Computed values

the (010) LiMgInO3 surface (space group Imm2) (8.6 Å thick film) was studied in GGA-PBEsol, where its ionization energy equals 5.47 eV.
Within GGA-PBEsol, a 2D slab of Ni2Se3S is found to have an ionization energy of 5.03 eV.
Within SCAN+rVV10, the (100) Ba4As2O surface (space group I4mm) (12.6 Å thick film) is found to have an ionization energy of 2.30 eV.
the (100) InGaNSb surface (space group Pmn2_1) (9.6 Å thick film) was studied in GAM, where its ionization energy equals 4.61 eV.
Within SCAN, the (010) Mg2SSe surface (space group Pmmn) (5.3 Å thick film) is found to have an ionization energy of 5.53 eV.
Within rev-vdW-DF2, a 2D slab of RhPoAt (space group C2/m) (2-layer stack) is found to have an ionization energy of 4.37 eV.
A 2D slab of SnWMoS6 (space group Cm) (1-layer slab) was studied in mBEEF, where its ionization energy equals 6.22 eV.
Within r²SCAN, the (100) Hg4ZnSe2Te3 surface (space group Imm2) (8.9 Å thick film) is found to have an ionization energy of 5.21 eV.
Within HISS, the (010) CdHg2Te3 surface (space group Cc) (6.9 Å thick film) is found to have an ionization energy of 5.59 eV.
Within MS1, the (110) Ba2AuP surface (space group Fm-3m) (16.5 Å thick film) is found to have an ionization energy of 2.99 eV.
the (001) Cs3H2F surface (space group Immm) (19.6 Å thick film) was studied in BLYP, where its ionization energy equals 2.47 eV.
the (110) ScNbO4 surface (space group C2/m) (11.1 Å thick film) was studied in HSE12s, where its ionization energy equals 8.26 eV.